RPBE ΔSCF on r2SCAN+rVV10 geometries predicts that a C atom (bonded to H, O and 2 C; one of 4 alike) of gaseous tetraisopropoxohafnium (Hf(OiPr)4) (isolated, in vacuum) (remark: its lab check passed, but lacked some of these elements) has a C 1s XPS binding energy on the vacuum scale with single-line experimental calibration of 291.66 eV and a C 1s BE shift from C with 4 bonded H neighbors in CH4 vapor of 0.82 eV. LAK on r2SCAN geometries predicts that an O atom (bonded to 2 In and 1 Zn; to 3 In and 1 Zn without the defect; 3.54 Å from the defect) at interstitial H (charge +1; as a hydroxyl; nearest metals Zn at 2.4 Å, Ga at 2.5 Å, In at 2.8 Å, In at 2.9 Å and Zn at 2.9 Å) in glassy InGaZnO4 (remark: such values missed their lab check; a learned potential made the glass; includes a lasting rearrangement of the glass) has a ¹⁷O quadrupole coupling constant (C_Q) of 1.79 MHz. ωB97X-D3(BJ) predicts that the reactant complex of the gas-phase reaction Al(CH3CH(CH3)O)(CH3)2 + Si(OH)(OSiH3)3 → Al(OSi(OSiH3)3)(CH3CH(CH3)O)(CH3) + CH4 (singlet; second reactant: a molecular model of a lone silanol; surface modeled: silica) has an Al–C distance (bond broken in the reaction) of 1.96 Å, an Al-C MBO (bond broken on reaction) of 1.14, a H–O distance (bond broken in the reaction) of 0.96 Å, a H-O MBO (bond broken on reaction) of 0.90, a separation of the aluminum and oxygen atoms between which the reaction forms a bond of 1.96 Å and a Mayer bond order (MBO) of the Al–O bond created during the reaction of 0.48. r2SCAN+rVV10//rev-vdW-DF2 gives CCN* → CN* + C* on Si-terminated TaSi2(10-12) (remark: not checked against measurements; the surface itself rearranges) a ΔrE for separately adsorbed species of 0.78 eV. r2SCAN predicts that an O atom (bonded to 2 Ga and 1 Zn; 3.22 Å from the defect) at an O vacancy (charge 0; the missing O was bonded to 2 Ga and 2 Zn; nearest metals Ga at 1.5 Å, Ga at 1.7 Å, Zn at 2.5 Å, Zn at 2.6 Å and Ga at 3.3 Å) in amorphous oxide of Ga and Zn in the atomic ratio 5:1 (remark: not checked against measurements; a learned potential made the glass; with the core hole its sign may differ) has an initial-state O 1s core-level shift (CLS) from the mean O binding energy in the defect-free film of -0.17 eV and an initial-state O 1s core-level binding energy shift relative to the same atom in the defect-free structure of 0.00 eV. PBE0-D3(BJ)//ωB97X-D3(BJ) gives the gas-phase dissociative electron attachment e⁻ + TeCl(OiPr) → Te(OiPr) + Cl⁻ (remark: not checked against measurements) a thermodynamic threshold energy at 0 K of -0.76 eV. CCSD(T)//ωB97X-D3(BJ) predicts that the gas-phase dissociative electron attachment e⁻ + MoF3 → MoF2 + F⁻ (remark: not checked against measurements) has a thermodynamic threshold energy at 0 K of 2.07 eV. PBEsol gives a supported W_5 cluster on bare AlN(10-10) (lowest-energy geometry found, no chemical reaction with the support) (remark: the same calculation in r2SCAN+rVV10 missed its lab check; a larger cell may hold a lower, longer shape) a binding energy per atom relative to isolated adatoms (positive = bound) of 2.49 eV, an adatom detachment energy (one atom, final state an isolated adatom) of 3.76 eV, a formation energy per atom relative to the bulk metal of 2.69 eV, an average binding energy per atom of the supported cluster, free-atom reference (positive = bound) of 6.45 eV and a fragmentation energy into adsorbed clusters of 3 and 2 atoms of 3.12 eV. r2SCAN ΔSCF on r2SCAN+rVV10 geometries predicts that a C atom (in a molecule with no bond to the surface; bonded to 3 H and N; one of 8 alike) of intact adsorbed Sn(NMe2)4 on OH-terminated amorphous SiO2 (4.1 OH nm⁻²) (coverage 0.69 × 10¹⁴ cm⁻²) (remark: not checked against measurements; one small patch, and a learned potential made the glass; the surface is metastable, as it has a lower form; at best metastable, as a reacted form is lower) has a C 1s core-level shift relative to C bonded to 3 H and N in gas-phase Sn(NMe2)4 of 0.58 eV, an initial-state shift ΔE_init(C 1s) relative to C bonded to 3 H and N in a free Sn(NMe2)4 molecule of 1.04 eV and a final-state (screening) part of the C 1s shift (relative to C bonded to 3 H and N in gaseous Sn(NMe2)4) of -0.46 eV. r2SCAN+rVV10 predicts that rutile-structured TiO2 with 1 zinc substituted for titanium and 2 interstitially incorporated hydrogen per 8 formula units (minimum-energy configuration among those examined, no residual stress, sp. gr. Cm, rutile parent-cell axes (a ≤ b)) (remark: not checked against measurements; undoped rutile TiO2 comes out much too soft; includes local shifts around the defects) has an average polar displacement of Ti along a of 0.084 Å, an average polar shift of Ti in the b direction of 0.037 Å, a mean Ti polar displacement ⟨uc⟩ of 0.000 Å and a P_ionic from formal oxidation states of 13.6 μC/cm². optB88-vdW//rev-vdW-DF2 gives CH3C(C)NCCHN* → CH3C(C)NC* + HCN* on Al/Co-terminated CoAl(110) (remark: the same calculation in rev-vdW-DF2 missed its lab check) a barrier height from the adsorbed reactant to the transition state of 1.38 eV. transition-state theory on rev-vdW-DF2//r2SCAN+rVV10 gives the reaction C3H9Si* + H2O → C3H10OSi + H* at a full inhibitor layer of (diethylamino)trimethylsilane (bound by SiMe3(NEt2) + H* → SiC3H9* + C4H11N; 2.5 per nm²) on amorphous HfO2 surface with an OH density of 6.7 nm⁻² (10 Pa gas pressure, 1.19 nm² cell) (remark: r2SCAN+rVV10 missed its lab check on layers' densities and losses; one patch of a glass that a learned potential made; the loss may only thin the layer; with estimated vibrations) a log10 of the net rate per site in s⁻¹ at 150 °C, ignoring competing reactions of -14.2, a log10 of the net rate per site in s⁻¹ at 250 °C, ignoring competing reactions of -11.3, a log10 of the net rate per site in s⁻¹ at 350 °C, ignoring competing reactions of -9.4 and a log10 of the net rate per site in s⁻¹ at 450 °C, ignoring competing reactions of -8.0.